Calculated properties

Q: What does r²SCAN give for W₄CrMoN₆ (P1)?
A: The near-Fermi-level density of states (DOS, window half-width ≈ 0.4 eV) is 0.460 states/eV per atom, the near-E_F spin polarization is 14.67 % and the largest on-site spin moment is 2.450 μB.

Task: estimate the rVV10 result for the neutral Va_Se defect (next to 3 W) in HfWS₂Se₂ (P3m1) (cell size N_atoms = 24).
Answer: near-Fermi-level density of states (DOS, window half-width ≈ 0.4 eV) 0.290 states/eV per atom

Task: estimate the GGA-PBE result for KNa₃Ga₆ (I4mm).
Answer: near-Fermi-level density of states (DOS, window half-width ≈ 0.4 eV) 0.139 states/eV per atom

Task: estimate the GGA-PBEsol result for Zr₃WRu₂Si₃ (Amm2).
Answer: near-Fermi-level density of states (DOS, window half-width ≈ 0.4 eV) 0.391 states/eV per atom

Task: estimate the DFT-LDA result for the neutral Ge_Te defect (next to 3 Sb and 3 Te) in GeSb₂Te₄ (R-3m) (cell size N_atoms = 28).
Answer: near-Fermi-level density of states (DOS, window half-width ≈ 0.4 eV) 0.418 states/eV per atom

Task: estimate the revPBE result for LaAu₂Si₂ (I4/mmm).
Answer: near-Fermi-level density of states (DOS, window half-width ≈ 0.4 eV) 0.267 states/eV per atom

Q: What does r²SCAN give for Co₂NiCu₂Al₅ (P4mm)?
A: The near-Fermi-level density of states (DOS, window half-width ≈ 0.4 eV) is 0.293 states/eV per atom, the near-E_F spin polarization is 5.15 % and the largest on-site spin moment is 0.754 μB.

Task: estimate the DFT-LDA result for the neutral As_Sb defect (site 1 of 2) in Ga₃AsSb₂ (P3m1) (24-atom supercell under +3% (0001) biaxial strain ({111} of the parent cubic lattice)) (remark: doubtful).
Answer: near-Fermi-level density of states (DOS, window half-width ≈ 0.4 eV) 0.063 states/eV per atom

Task: estimate the GGA-PBEsol result for AgInSSe (R3m) (remark: doubtful).
Answer: near-Fermi-level density of states (DOS, window half-width ≈ 0.4 eV) 0.226 states/eV per atom

Q: What does GGA-PBE give for the neutral Va_Ge defect (site 4 of 5) in Sn₃Ge₅ (R3m) (cell size N_atoms = 32)?
A: The near-Fermi-level density of states (DOS, window half-width ≈ 0.4 eV) is 0.231 states/eV per atom.

Q: What does PW91 give for Ti2AlSi2Ge (C2)?
A: The near-Fermi-level density of states (DOS, window half-width ≈ 0.4 eV) is 0.565 states/eV per atom and the ΔE_mix vs. Fdd2 TiSiGe and Fdd2 TiAlSi is -9.387 meV/atom.

Q: What does r²SCAN give for FeCo₃ (P4/mmm)?
A: The near-Fermi-level density of states (DOS, window half-width ≈ 0.4 eV) is 0.738 states/eV per atom, the near-E_F spin polarization is -65.63 % and the largest on-site spin moment is 2.807 μB.

Task: estimate the GGA-PBEsol result for the neutral Ti_Hf defect in HfZr₂TiN₄ (P2/m) (cell size N_atoms = 32).
Answer: near-Fermi-level density of states (DOS, window half-width ≈ 0.4 eV) 0.372 states/eV per atom

Task: estimate the GGA-PBEsol result for a neutral Nb-on-Si antisite (site 1 of 3) in NbSi3C4 (R3m) (32-atom cell) (remark: doubtful: the average over energy may be far from the value at the Fermi level itself, and can even change the other way).
Answer: near-Fermi-level density of states (DOS, window half-width ≈ 0.4 eV) 0.324 states/eV per atom

Q: What does GGA-PBE give for the neutral Si_W defect in tetragonal WSi₂ (cell size N_atoms = 27)?
A: The near-Fermi-level density of states (DOS, window half-width ≈ 0.4 eV) is 0.221 states/eV per atom.

Q: What does GGA-PBE give for the neutral Va_Ge defect (site 2 of 2) in Si₃CGe₂ (P3m1) (cell size N_atoms = 24)?
A: The near-Fermi-level density of states (DOS, window half-width ≈ 0.4 eV) is 0.243 states/eV per atom.

Q: What does DFT-LDA give for the Zr_Ca defect in LiCaCu₄ (Cmmm) (biaxial ε_∥ = +0.5% in (100) ∥ {11-20}_hex of the parent lattice, 16.7% Zr-doped)?
A: The near-Fermi-level density of states (DOS, window half-width ≈ 0.4 eV) is 0.451 states/eV per atom.

Task: estimate the GGA-PBEsol result for Hf₃Ti₃C₂N₄ (Cm).
Answer: near-Fermi-level density of states (DOS, window half-width ≈ 0.4 eV) 0.303 states/eV per atom

Q: What does optB86b-vdW give for the neutral Hᵢ defect in Al₇Mo (Pm-3) (cell size N_atoms = 32)?
A: The near-Fermi-level density of states (DOS, window half-width ≈ 0.4 eV) is 0.270 states/eV per atom.

Q: What does r²SCAN+D3(BJ) give for the neutral Va_Pt defect (site 2 of 3) in Pt₃TeSe₅ (P3m1) (cell size N_atoms = 36)?
A: The near-Fermi-level density of states (DOS, window half-width ≈ 0.4 eV) is 0.311 states/eV per atom.

Task: estimate the GGA-PBE result for HfZr₇C₆N₂ (C2/m).
Answer: near-Fermi-level density of states (DOS, window half-width ≈ 0.4 eV) 0.197 states/eV per atom

Task: estimate the GGA-PBEsol result for vanadium at the Hf position in HfZrN₂ (P4/mmm) (1 of 8 replaced).
Answer: near-Fermi-level density of states (DOS, window half-width ≈ 0.4 eV) 0.317 states/eV per atom

Task: estimate the DFT-LDA result for the neutral Va_W defect in Tl₂WCl₆ (Fm-3m) (cell size N_atoms = 36) (remark: doubtful).
Answer: near-Fermi-level density of states (DOS, window half-width ≈ 0.4 eV) 0.300 states/eV per atom

Q: What does GGA-PBEsol give for the C_N defect in TiN (I4/mmm) (+0.75% biaxial strain in the (001) plane, 1/16 doping)?
A: The near-Fermi-level density of states (DOS, window half-width ≈ 0.4 eV) is 0.407 states/eV per atom.

Q: What does GGA-PBEsol give for Al₄Sb₃N (P-43m) (remark: doubtful)?
A: The near-Fermi-level density of states (DOS, window half-width ≈ 0.4 eV) is 0.320 states/eV per atom.

Task: estimate the r²SCAN+SOC result for TaWSi₄ (Cmmm).
Answer: near-Fermi-level density of states (DOS, window half-width ≈ 0.4 eV) 0.235 states/eV per atom

Q: What does GGA-PBE give for the S_N defect (next to 6 Zr) in ZrTiVN₃ (P-3m1) (16.7% S doping)?
A: The near-Fermi-level density of states (DOS, window half-width ≈ 0.4 eV) is 0.656 states/eV per atom.

Q: What does r²SCAN give for V substituting for Ti in FeB-type TiSi (Pnma) (12.5% V)?
A: The near-Fermi-level density of states (DOS, window half-width ≈ 0.4 eV) is 0.424 states/eV per atom.

Task: estimate the GGA-PBE result for NbV₅Ga₂ (P-4m2).
Answer: near-Fermi-level density of states (DOS, window half-width ≈ 0.4 eV) 1.379 states/eV per atom and ΔE_mix vs. Pm-3n V₃Ga and Pm-3n Nb₃Ga 20.06 meV/atom

Q: What does LAK give for TaNbC (P3m1)?
A: The near-Fermi-level density of states (DOS, window half-width ≈ 0.4 eV) is 0.268 states/eV per atom.

Q: What does r²SCAN give for the Bi_Fe defect in FeAl₂O₄ (Fd-3m) (1 of 4 replaced) (remark: doubtful)?
A: The near-Fermi-level density of states (DOS, window half-width ≈ 0.4 eV) is 0.237 states/eV per atom and the near-E_F spin polarization is -14.81 %.

Q: What does r²SCAN+D3(BJ) give for the Cl_Te defect in Pt₂SSe₂Te (P3m1) (11.1% Cl doping) (remark: doubtful)?
A: The near-Fermi-level density of states (DOS, window half-width ≈ 0.4 eV) is 0.240 states/eV per atom.